First-principles data

formula & symmetry & system & method & remark & result \\
\hline
AlGeTe3 & P-31m & holes & r²SCAN with spin–orbit coupling & The undoped crystal's own electrons and holes change the coefficient by 10 μV/K or more up to 10¹⁸ per cm³ at 900 K, and the second set's often at heavier doping and lower temperature too. Those values hang on the gap, and on giving electrons and holes the same relaxation time. r2SCAN usually makes a gap too narrow. HSE06 gives these bands a gap of 1.39 eV & Seebeck coefficient S at T = 900 K and doping concentration 1e+18 cm⁻³ 668 μV/K; Seebeck coefficient S at T = 900 K and doping concentration 1e+19 cm⁻³ 513 μV/K; Seebeck coefficient S at T = 900 K and doping concentration 1e+20 cm⁻³ 324 μV/K; Seebeck coefficient S at T = 900 K and doping concentration 1e+21 cm⁻³ 163 μV/K \\
ZnP$_4$ & #92 & electron carriers & HSE06 with spin–orbit coupling & - & Seebeck coefficient S at T = 900 K and doping concentration 1e+18 cm⁻³ -757 μV/K; Seebeck coefficient S at T = 900 K and doping concentration 1e+19 cm⁻³ -562 μV/K; Seebeck coefficient S at T = 900 K and doping concentration 1e+20 cm⁻³ -365 μV/K; Seebeck coefficient S at T = 900 K and doping concentration 1e+21 cm⁻³ -176 μV/K \\
Hg$_4$TeS$_3$ & #31 & holes in the valence band & r²SCAN with spin–orbit coupling & The undoped crystal's own electrons and holes change the coefficient by 10 μV/K or more up to 10¹⁹ per cm³ at 300 K, up to 10²⁰ at 600 K and up to 10²⁰ at 900 K, and the second set's often at heavier doping and lower temperature too. Those values, of which some even have their sign reversed, hang on the gap, and on giving electrons and holes the same relaxation time. r2SCAN usually makes a gap too narrow & Seebeck coefficient S at T = 900 K and doping concentration 1e+18 cm⁻³ -65 μV/K; Seebeck coefficient S at T = 900 K and doping concentration 1e+19 cm⁻³ -42 μV/K; Seebeck coefficient S at T = 900 K and doping concentration 1e+20 cm⁻³ 161 μV/K; Seebeck coefficient S at T = 900 K and doping concentration 1e+21 cm⁻³ 121 μV/K \\
CsICl$_2$ & #166 & holes in the valence band & HSE06 with spin–orbit coupling & - & Seebeck coefficient S at T = 900 K and doping concentration 1e+18 cm⁻³ 794 μV/K; Seebeck coefficient S at T = 900 K and doping concentration 1e+19 cm⁻³ 595 μV/K; Seebeck coefficient S at T = 900 K and doping concentration 1e+20 cm⁻³ 397 μV/K; Seebeck coefficient S at T = 900 K and doping concentration 1e+21 cm⁻³ 199 μV/K \\
Pd$_2$Ni$_2$Ti$_2$HfAs$_4$ & #6 & holes in the valence band & r²SCAN with spin–orbit coupling & The undoped crystal's own electrons and holes change the coefficient by 10 μV/K or more up to 10²⁰ per cm³ at 300 K, up to 10²¹ at 600 K and up to 10²¹ at 900 K, and the second set's often at heavier doping and lower temperature too. Those values, of which some even have their sign reversed, hang on the overlap, and on giving electrons and holes the same relaxation time. r2SCAN can close a real gap. HSE06 gives these bands no gap & Seebeck coefficient S at T = 900 K and doping concentration 1e+18 cm⁻³ 7 μV/K; Seebeck coefficient S at T = 900 K and doping concentration 1e+19 cm⁻³ 7 μV/K; Seebeck coefficient S at T = 900 K and doping concentration 1e+20 cm⁻³ 11 μV/K; Seebeck coefficient S at T = 900 K and doping concentration 1e+21 cm⁻³ 36 μV/K \\
NbGaBaO$_5$ & #15 & electron carriers & r²SCAN with spin–orbit coupling & - & Seebeck coefficient S at T = 900 K and doping concentration 1e+18 cm⁻³ -763 μV/K; Seebeck coefficient S at T = 900 K and doping concentration 1e+19 cm⁻³ -565 μV/K; Seebeck coefficient S at T = 900 K and doping concentration 1e+20 cm⁻³ -368 μV/K; Seebeck coefficient S at T = 900 K and doping concentration 1e+21 cm⁻³ -183 μV/K \\
Au2SbS2 & C2/m & holes & HSE06 with spin–orbit coupling & - & Seebeck coefficient S at T = 900 K and doping concentration 1e+18 cm⁻³ 658 μV/K; Seebeck coefficient S at T = 900 K and doping concentration 1e+19 cm⁻³ 548 μV/K; Seebeck coefficient S at T = 900 K and doping concentration 1e+20 cm⁻³ 354 μV/K; Seebeck coefficient S at T = 900 K and doping concentration 1e+21 cm⁻³ 171 μV/K \\
AuAgF$_6$ & #148 & electron carriers & r²SCAN with spin–orbit coupling & The undoped crystal's own electrons and holes change the coefficient by 10 μV/K or more up to 10¹⁸ per cm³ at 600 K and up to 10¹⁹ at 900 K, and the second set's often at heavier doping and lower temperature too. Those values, of which some even have their sign reversed, hang on the gap, and on giving electrons and holes the same relaxation time. r2SCAN usually makes a gap too narrow. HSE06 gives these bands a gap of 1.39 eV & Seebeck coefficient S at T = 900 K and doping concentration 1e+18 cm⁻³ 42 μV/K; Seebeck coefficient S at T = 900 K and doping concentration 1e+19 cm⁻³ -230 μV/K; Seebeck coefficient S at T = 900 K and doping concentration 1e+20 cm⁻³ -392 μV/K; Seebeck coefficient S at T = 900 K and doping concentration 1e+21 cm⁻³ -205 μV/K \\
rhombohedral BiAgSe$_2$ & - & electron carriers & HSE06 with spin–orbit coupling & - & Seebeck coefficient S at T = 900 K and doping concentration 1e+18 cm⁻³ 106 μV/K; Seebeck coefficient S at T = 900 K and doping concentration 1e+19 cm⁻³ -54 μV/K; Seebeck coefficient S at T = 900 K and doping concentration 1e+20 cm⁻³ -184 μV/K; Seebeck coefficient S at T = 900 K and doping concentration 1e+21 cm⁻³ -94 μV/K \\
Ca3TeSe2 & P-3m1 & holes & HSE06 with spin–orbit coupling & - & Seebeck coefficient S at T = 900 K and doping concentration 1e+18 cm⁻³ 571 μV/K; Seebeck coefficient S at T = 900 K and doping concentration 1e+19 cm⁻³ 374 μV/K; Seebeck coefficient S at T = 900 K and doping concentration 1e+20 cm⁻³ 189 μV/K; Seebeck coefficient S at T = 900 K and doping concentration 1e+21 cm⁻³ 72 μV/K \\
TiZr$_3$O$_8$ & #121 & electron carriers & r²SCAN with spin–orbit coupling & - & Seebeck coefficient S at T = 900 K and doping concentration 1e+18 cm⁻³ -816 μV/K; Seebeck coefficient S at T = 900 K and doping concentration 1e+19 cm⁻³ -618 μV/K; Seebeck coefficient S at T = 900 K and doping concentration 1e+20 cm⁻³ -419 μV/K; Seebeck coefficient S at T = 900 K and doping concentration 1e+21 cm⁻³ -224 μV/K \\
rhombohedral perovskite NbKO$_3$ & - & electron carriers & HSE06 with spin–orbit coupling & - & Seebeck coefficient S at T = 900 K and doping concentration 1e+18 cm⁻³ -764 μV/K; Seebeck coefficient S at T = 900 K and doping concentration 1e+19 cm⁻³ -565 μV/K; Seebeck coefficient S at T = 900 K and doping concentration 1e+20 cm⁻³ -369 μV/K; Seebeck coefficient S at T = 900 K and doping concentration 1e+21 cm⁻³ -185 μV/K \\
MoTmO$_4$Cl & #12 & electron carriers & r²SCAN with spin–orbit coupling & - & Seebeck coefficient S at T = 900 K and doping concentration 1e+18 cm⁻³ -692 μV/K; Seebeck coefficient S at T = 900 K and doping concentration 1e+19 cm⁻³ -494 μV/K; Seebeck coefficient S at T = 900 K and doping concentration 1e+20 cm⁻³ -299 μV/K; Seebeck coefficient S at T = 900 K and doping concentration 1e+21 cm⁻³ -124 μV/K \\
RbC4N5 & P21/c & holes & HSE06 with spin–orbit coupling & The holes are so heavy that they may hop rather than move in bands, which the calculation assumes & Seebeck coefficient S at T = 900 K and doping concentration 1e+18 cm⁻³ 793 μV/K; Seebeck coefficient S at T = 900 K and doping concentration 1e+19 cm⁻³ 594 μV/K; Seebeck coefficient S at T = 900 K and doping concentration 1e+20 cm⁻³ 396 μV/K; Seebeck coefficient S at T = 900 K and doping concentration 1e+21 cm⁻³ 193 μV/K \\
CaSnTeO6 & P-31c & electrons & HSE06 with spin–orbit coupling & - & Seebeck coefficient S at T = 900 K and doping concentration 1e+18 cm⁻³ -529 μV/K; Seebeck coefficient S at T = 900 K and doping concentration 1e+19 cm⁻³ -333 μV/K; Seebeck coefficient S at T = 900 K and doping concentration 1e+20 cm⁻³ -154 μV/K \\
BiS$_2$ & #12 & electron carriers & HSE06 with spin–orbit coupling & - & Seebeck coefficient S at T = 900 K and doping concentration 1e+18 cm⁻³ -632 μV/K; Seebeck coefficient S at T = 900 K and doping concentration 1e+19 cm⁻³ -444 μV/K; Seebeck coefficient S at T = 900 K and doping concentration 1e+20 cm⁻³ -259 μV/K; Seebeck coefficient S at T = 900 K and doping concentration 1e+21 cm⁻³ -106 μV/K \\
Ca2Sc2Si2O & I4/mmm & holes & r²SCAN with spin–orbit coupling & The undoped crystal's own electrons and holes change the coefficient by 10 μV/K or more up to 10²⁰ per cm³ at 300 K, up to 10²⁰ at 600 K and up to 10²¹ at 900 K, and the second set's often at heavier doping and lower temperature too. Those values, of which some even have their sign reversed, hang on the overlap, and on giving electrons and holes the same relaxation time. r2SCAN can close a real gap & Seebeck coefficient S at T = 900 K and doping concentration 1e+18 cm⁻³ -5 μV/K; Seebeck coefficient S at T = 900 K and doping concentration 1e+19 cm⁻³ -4 μV/K; Seebeck coefficient S at T = 900 K and doping concentration 1e+20 cm⁻³ 3 μV/K; Seebeck coefficient S at T = 900 K and doping concentration 1e+21 cm⁻³ 45 μV/K \\
YSc(BO3)2 & R-3 & holes & r²SCAN with spin–orbit coupling & - & Seebeck coefficient S at T = 900 K and doping concentration 1e+18 cm⁻³ 845 μV/K; Seebeck coefficient S at T = 900 K and doping concentration 1e+19 cm⁻³ 647 μV/K; Seebeck coefficient S at T = 900 K and doping concentration 1e+20 cm⁻³ 449 μV/K; Seebeck coefficient S at T = 900 K and doping concentration 1e+21 cm⁻³ 252 μV/K \\
TbAsO$_4$ & #141 & electron carriers & HSE06 hybrid DFT & - & Seebeck coefficient S at T = 900 K and doping concentration 1e+18 cm⁻³ -534 μV/K; Seebeck coefficient S at T = 900 K and doping concentration 1e+19 cm⁻³ -338 μV/K; Seebeck coefficient S at T = 900 K and doping concentration 1e+20 cm⁻³ -157 μV/K \\
Ag$_2$PO$_3$F & #15 & electron carriers & r²SCAN with spin–orbit coupling & - & Seebeck coefficient S at T = 900 K and doping concentration 1e+18 cm⁻³ -539 μV/K; Seebeck coefficient S at T = 900 K and doping concentration 1e+19 cm⁻³ -343 μV/K; Seebeck coefficient S at T = 900 K and doping concentration 1e+20 cm⁻³ -158 μV/K \\
LaHBr$_2$ & #194 & holes in the valence band & r²SCAN with spin–orbit coupling & - & Seebeck coefficient S at T = 900 K and doping concentration 1e+18 cm⁻³ 793 μV/K; Seebeck coefficient S at T = 900 K and doping concentration 1e+19 cm⁻³ 594 μV/K; Seebeck coefficient S at T = 900 K and doping concentration 1e+20 cm⁻³ 396 μV/K; Seebeck coefficient S at T = 900 K and doping concentration 1e+21 cm⁻³ 194 μV/K \\
K$_2$ZnTe$_2$ & Ibam & p-type transport & r²SCAN with spin–orbit coupling & - & Seebeck coefficient S at T = 900 K and doping concentration 1e+18 cm⁻³ 717 μV/K; Seebeck coefficient S at T = 900 K and doping concentration 1e+19 cm⁻³ 519 μV/K; Seebeck coefficient S at T = 900 K and doping concentration 1e+20 cm⁻³ 322 μV/K; Seebeck coefficient S at T = 900 K and doping concentration 1e+21 cm⁻³ 133 μV/K \\
AgMg2F5 & Cmcm & electrons & r²SCAN with spin–orbit coupling & - & Seebeck coefficient S at T = 900 K and doping concentration 1e+18 cm⁻³ -568 μV/K; Seebeck coefficient S at T = 900 K and doping concentration 1e+19 cm⁻³ -371 μV/K; Seebeck coefficient S at T = 900 K and doping concentration 1e+20 cm⁻³ -185 μV/K \\
InMgF$_5$ & #15 & holes in the valence band & r²SCAN with spin–orbit coupling & The holes are so heavy that they may hop rather than move in bands, which the calculation assumes & Seebeck coefficient S at T = 900 K and doping concentration 1e+18 cm⁻³ 891 μV/K; Seebeck coefficient S at T = 900 K and doping concentration 1e+19 cm⁻³ 692 μV/K; Seebeck coefficient S at T = 900 K and doping concentration 1e+20 cm⁻³ 494 μV/K; Seebeck coefficient S at T = 900 K and doping concentration 1e+21 cm⁻³ 297 μV/K \\
TiCa$_4$N$_4$ & #2 & electron carriers & r²SCAN with spin–orbit coupling & - & Seebeck coefficient S at T = 900 K and doping concentration 1e+18 cm⁻³ -585 μV/K; Seebeck coefficient S at T = 900 K and doping concentration 1e+19 cm⁻³ -388 μV/K; Seebeck coefficient S at T = 900 K and doping concentration 1e+20 cm⁻³ -205 μV/K; Seebeck coefficient S at T = 900 K and doping concentration 1e+21 cm⁻³ -93 μV/K \\
SrYCuTe2Se & Cmcm & mobile electrons & r²SCAN with spin–orbit coupling & The undoped crystal's own electrons and holes change the coefficient by 10 μV/K or more up to 10¹⁸ per cm³ at 900 K, and the second set's often at heavier doping and lower temperature too. Those values hang on the gap, and on giving electrons and holes the same relaxation time. r2SCAN usually makes a gap too narrow. HSE06 gives these bands a gap of 1.10 eV & Seebeck coefficient S at T = 900 K and doping concentration 1e+18 cm⁻³ -391 μV/K; Seebeck coefficient S at T = 900 K and doping concentration 1e+19 cm⁻³ -364 μV/K; Seebeck coefficient S at T = 900 K and doping concentration 1e+20 cm⁻³ -182 μV/K \\
SrC$_2$O$_2$N$_2$ & #161 & electron carriers & r²SCAN with spin–orbit coupling & - & Seebeck coefficient S at T = 900 K and doping concentration 1e+18 cm⁻³ -799 μV/K; Seebeck coefficient S at T = 900 K and doping concentration 1e+19 cm⁻³ -601 μV/K; Seebeck coefficient S at T = 900 K and doping concentration 1e+20 cm⁻³ -402 μV/K; Seebeck coefficient S at T = 900 K and doping concentration 1e+21 cm⁻³ -205 μV/K \\
RhNiAs & #129 & electron carriers & HSE06 with spin–orbit coupling & - & Seebeck coefficient S at T = 900 K and doping concentration 1e+18 cm⁻³ -15 μV/K; Seebeck coefficient S at T = 900 K and doping concentration 1e+19 cm⁻³ -15 μV/K; Seebeck coefficient S at T = 900 K and doping concentration 1e+20 cm⁻³ -15 μV/K; Seebeck coefficient S at T = 900 K and doping concentration 1e+21 cm⁻³ -14 μV/K \\
BeGeN$_2$ & #122 & holes in the valence band & HSE06 with spin–orbit coupling & - & Seebeck coefficient S at T = 900 K and doping concentration 1e+18 cm⁻³ 765 μV/K; Seebeck coefficient S at T = 900 K and doping concentration 1e+19 cm⁻³ 567 μV/K; Seebeck coefficient S at T = 900 K and doping concentration 1e+20 cm⁻³ 370 μV/K; Seebeck coefficient S at T = 900 K and doping concentration 1e+21 cm⁻³ 184 μV/K \\
BiSrO$_3$ & #167 & holes in the valence band & r²SCAN with spin–orbit coupling & The undoped crystal's own electrons and holes change the coefficient by 10 μV/K or more up to 10²¹ per cm³ at 300 K, up to 10²¹ at 600 K and up to 10²¹ at 900 K, and the second set's often at heavier doping and lower temperature too. Those values hang on the overlap, and on giving electrons and holes the same relaxation time. r2SCAN can close a real gap. HSE06 gives these bands no gap & Seebeck coefficient S at T = 900 K and doping concentration 1e+18 cm⁻³ 6 μV/K; Seebeck coefficient S at T = 900 K and doping concentration 1e+19 cm⁻³ 6 μV/K; Seebeck coefficient S at T = 900 K and doping concentration 1e+20 cm⁻³ 6 μV/K; Seebeck coefficient S at T = 900 K and doping concentration 1e+21 cm⁻³ 5 μV/K \\
VLa$_2$LiO$_6$ & #2 & holes in the valence band & r²SCAN with spin–orbit coupling & - & Seebeck coefficient S at T = 900 K and doping concentration 1e+18 cm⁻³ 823 μV/K; Seebeck coefficient S at T = 900 K and doping concentration 1e+19 cm⁻³ 624 μV/K; Seebeck coefficient S at T = 900 K and doping concentration 1e+20 cm⁻³ 426 μV/K; Seebeck coefficient S at T = 900 K and doping concentration 1e+21 cm⁻³ 227 μV/K \\
AlZn$_2$AsO$_6$ & #15 & electron carriers & HSE06 with spin–orbit coupling & - & Seebeck coefficient S at T = 900 K and doping concentration 1e+18 cm⁻³ -494 μV/K; Seebeck coefficient S at T = 900 K and doping concentration 1e+19 cm⁻³ -299 μV/K; Seebeck coefficient S at T = 900 K and doping concentration 1e+20 cm⁻³ -126 μV/K \\